| compound | space group | system | theory | result |
|---|---|---|---|---|
| hexagonal niobium diboride | - | Cd(Nb) center, site fraction 1/8 | r2SCAN | density of states N(E) averaged over approximately EF ± 0.4 eV 0.323 states/eV per atom |
| Y₆RhZn₅ | Cmmm, No. 65 | - | r2SCAN | density of states N(E) averaged over approximately EF ± 0.4 eV 0.610 states/eV per atom |
| MgScAg₁₀ | Imm2, No. 44 | - | BLYP | density of states N(E) averaged over approximately EF ± 0.4 eV 0.419 states/eV per atom |
| ordered Hf₀.₂₅Zr₀.₁₂₅Ti₀.₆₂₅N | R3m, No. 160 | - | vdW-DF2 | density of states N(E) averaged over approximately EF ± 0.4 eV 0.408 states/eV per atom |
| Cr₃Si₄ | I4/mmm, No. 139 | Ga(Si) center (next to 6 Cr and 4 Si), site fraction 1/20 | LDA | density of states N(E) averaged over approximately EF ± 0.4 eV 0.385 states/eV per atom |
| ordered SnS₀.₇₅Se₀.₇₅Te₀.₅ | Pm, No. 6 | - | r²SCAN+D3(BJ) | density of states N(E) averaged over approximately EF ± 0.4 eV 0.182 states/eV per atom |
| MoAs2 | C2/m | Se substituting for Mo, 1 in 12 | r2SCAN | density of states N(E) averaged over approximately EF ± 0.4 eV 0.383 states/eV per atom |
| Fe₇InN₂ | Fm3̄m, No. 225 | - | PBEsol | density of states N(E) averaged over approximately EF ± 0.4 eV 1.170 states/eV per atom; spin polarisation near the Fermi level -23.11 %; maximum local spin moment 3.015 μB |
| Co₆ZnCd₂Si₃ | Cmmm, No. 65 | - | HSE12 | density of states N(E) averaged over approximately EF ± 0.4 eV 0.267 states/eV per atom; ΔH_mix relative to Co₂ZnSi (P4/mmm) and Co₂CdSi (P4/mmm) 17.61 meV atom⁻¹ |
| Ca₅InGa₂ | Fmmm, No. 69 | Ca(In) (q = 0) center, 32 atoms per supercell | PBEsol | density of states N(E) averaged over approximately EF ± 0.4 eV 0.873 states/eV per atom |
| La₅In₂As | I4/mcm, No. 140 | As(In) (q = 0) center, 32 atoms per supercell | vdW-DF2 | density of states N(E) averaged over approximately EF ± 0.4 eV 1.081 states/eV per atom |
| PtPd₃ | P6̄m2, No. 187 | Au(Pt) center, 25% Au doping | PBEsol | density of states N(E) averaged over approximately EF ± 0.4 eV 1.649 states/eV per atom |
| ScAl₂Si | I4̄m2, No. 119 | V(Al) (q = 0) center (site 2 of 2), 36 atoms per supercell | HSEsol | density of states N(E) averaged over approximately EF ± 0.4 eV 0.344 states/eV per atom |
| Pt3CuAl2 | P4/mmm | - | r²SCAN+SOC | density of states N(E) averaged over approximately EF ± 0.4 eV 0.292 states/eV per atom |
| Hf3ZrSe3Te5 | P3m1 | - | OFR2 | density of states N(E) averaged over approximately EF ± 0.4 eV 0.191 states/eV per atom |
| Ag₃GeS₄ | Pmn2₁, No. 31 | - | HSE06 | density of states N(E) averaged over approximately EF ± 0.4 eV 0.508 states/eV per atom |